DFT results

HNMe2 adsorbed on hydroxylated monoclinic HfO2(-111), with 2.3 terminal OH and 2.3 bridging OH per nm², coverage 0.76 per nm², intact by HSE06-D3//r2SCAN+rVV10 (remark: not checked against measurements) → adsorption energy (negative if bound) -1.54 eV
Ta(NtBu)(NEt2)3 adsorbed on a free monolayer of MoS2, coverage 0.72 per nm², intact by HSE06-D3//r2SCAN+rVV10 (remark: not checked against measurements) → adsorption energy (negative if bound) -1.45 eV
AlHMe2 adsorbed on bare Ru(0001), coverage 0.99 per nm², intact by vdW-DF2 (remark: the same calculation in r2SCAN+rVV10 missed its lab check; counts from the monomer, though the vapour can be largely dimers; at best metastable, as a reacted form is lower in r2SCAN+rVV10) → adsorption energy (negative if bound) -1.81 eV
HI adsorbed on Rh(111) with an I precoverage of 6.0 nm⁻², 1.01 nm² cell by optB88-vdW//rev-vdW-DF2 (remark: the same calculation in rev-vdW-DF2 missed its lab check on clean surfaces) → adsorption energy E_ads (negative = bound) -0.58 eV
PH3 on Si-terminated NiSi2(111) by optB88-vdW//rev-vdW-DF2 (remark: the same calculation in rev-vdW-DF2 missed its lab check) → adsorption energy E_ads (negative = bound) -0.38 eV
CpH adsorbed on bare RuAl(110), coverage 1.00 per nm², intact by r2SCAN+rVV10 (remark: this method missed its lab check) → adsorption energy (negative if bound) -2.25 eV
Mo(CO)6 on a free-standing graphene monolayer, coverage 0.77 per nm², intact by r2SCAN+rVV10 (remark: not checked against measurements) → adsorption energy (negative if bound) -0.41 eV
Si2Cl6 adsorbed on silicon (100)-(2×1) with one NH2 and one H on every dimer, the NH2 groups lined up on the same side of the row, coverage 0.85 per nm², intact by r2SCAN+rVV10 (remark: not checked against measurements) → adsorption energy (negative if bound) -0.64 eV
SiCl4 on hydroxylated h-La2O3(0001) (10.0 OH/nm²), coverage 0.83 per nm², intact by RPBE-D3//r2SCAN+rVV10 (remark: not checked against measurements; one of several forms of this termination; the surface is metastable, as it has a lower form; at best metastable, as a reacted form is lower in r2SCAN+rVV10; a bond of the surface opens) → adsorption energy (negative if bound) -2.10 eV
AlI3 on Al/Ir-terminated IrAl(110) in the presence of preadsorbed chlorine (7.8 × 10¹⁴ atoms/cm²), 1.02 nm² cell by rev-vdW-DF2 (remark: this method missed its lab check on clean surfaces; the layer rearranges into a higher form than its reference, and a lower one may exist) → adsorption energy E_ads (negative = bound) -0.72 eV
H2O on fluorinated monoclinic ZrO2(-111) with 18.0 F/nm², coverage 0.75 per nm², intact by ωB97M-V//r2SCAN+rVV10 (remark: not checked against measurements; the surface is metastable, as it has a lower form; a bond of the surface opens) → adsorption energy (negative if bound) -1.11 eV
surface-bound CH3CH(CH3)NCHCH3 on aluminum-terminated θ-CuAl2(001) by rev-vdW-DF2 (remark: this method missed its lab check) → adsorption energy E_ads (negative = bound) -2.15 eV, E_f [CH4(g)/NH3(g)/H2(g) reference] 2.37 eV
SiCl2I2 adsorbed on the (110) facet of tetragonal-phase MoSi2 terminated by molybdenum and silicon by optB88-vdW//rev-vdW-DF2 (remark: the same calculation in rev-vdW-DF2 missed its lab check) → adsorption energy E_ads (negative = bound) -2.79 eV, E_form using HCl, SiH4, HI and H2 gases as references -5.74 eV
O3 adsorbed on bare wurtzite ZnO(10-10), coverage 0.75 per nm², intact by rev-vdW-DF2//r2SCAN+rVV10 (remark: the gap nearly closes, so it's sensitive to the cell and method) → adsorption energy (negative if bound) -0.96 eV
AlMe2Cl adsorbed on α-cristobalite SiO2(101) with 4.9 Si-CH3 per nm², coverage 0.61 per nm², intact by rev-vdW-DF2//r2SCAN+rVV10 (remark: not checked against measurements; counts from the monomer, though the vapour can be largely dimers) → adsorption energy (negative if bound) -0.27 eV
Hf(NMe2)4 adsorbed on TiN(111), with a full layer of O in the places of the next N, and H on one O in three, coverage 0.62 per nm², intact by vdW-DF2 (remark: not checked against measurements; an idealized termination; at best metastable, as a reacted form is lower in r2SCAN+rVV10) → adsorption energy (negative if bound) -1.01 eV
CHCCHCO on Si-terminated CoSi2(111) by optB88-vdW//rev-vdW-DF2 (remark: the same calculation in rev-vdW-DF2 missed its lab check) → adsorption energy E_ads (negative = bound) -3.02 eV, E_f [CH4(g)/H2O(g)/H2(g) reference] 5.41 eV
CHF3/amorphous InGaZnO4 adsorption system with a bare substrate, coverage 0.86 per nm², intact by ωB97M-V//r2SCAN+rVV10 (remark: not checked against measurements; one small patch, and a learned potential made the glass) → adsorption energy (negative if bound) -0.74 eV
adsorbed RhCl(PF3)2 on Al/Rh-terminated RhAl(110) by r2SCAN+rVV10//rev-vdW-DF2 (remark: the same calculation in rev-vdW-DF2 missed its lab check; some starts fell apart, so it may be short-lived) → adsorption energy E_ads (negative = bound) -3.34 eV, formation energy (reference states: Rh(s), HCl(g), HF(g), PH3(g), H2(g)) -6.49 eV
bis(N,N'-diisopropylacetamidinato)manganese adsorbed on hydroxylated α-Al2O3(0001), with 15.3 bridging OH per nm², coverage 0.73 per nm², intact by rev-vdW-DF2//r2SCAN+rVV10 (remark: not checked against measurements) → adsorption energy (negative if bound) -1.08 eV
surface-bound C2H2 on (210)-oriented TiSi (silicon termination, axial lengths b < c < a) by optB88-vdW//rev-vdW-DF2 (remark: the same calculation in rev-vdW-DF2 missed its lab check) → adsorption energy E_ads (negative = bound) -2.46 eV, E_form using CH4 gas and H2 gas as references 1.97 eV
benzotriazole adsorbed on bare NiSi(010), in the setting Pnma, whose b is the shortest axis, coverage 0.89 per nm², intact by rev-vdW-DF2 (remark: not checked against measurements; may include a relaxation of the slab itself; the thin slab distorts; the surface is metastable, as it has a lower form) → adsorption energy (negative if bound) -1.74 eV
CH3NCH2 adsorbed on the Mo(321) surface by r2SCAN+rVV10//rev-vdW-DF2 (remark: the same calculation in rev-vdW-DF2 missed its lab check) → adsorption energy E_ads (negative = bound) -2.94 eV, E_f [CH4(g)/NH3(g)/H2(g) reference] 0.55 eV
acetylacetone (enol) adsorbed on Si0.5Ge0.5(100)-(2×1), with one Cl on each dimer atom, coverage 0.82 per nm², intact by ωB97M-V//r2SCAN+rVV10 (remark: not checked against measurements; one random arrangement of the alloy) → adsorption energy (negative if bound) -0.42 eV